Calculated properties

Task: estimate the r2SCAN meta-GGA result for monoclinic Ta2CrTiMn2 (C2/m) (remark: doubtful).
Answer: Ti-site bond length averaged over the 12 nearest neighbours 2.714 angstrom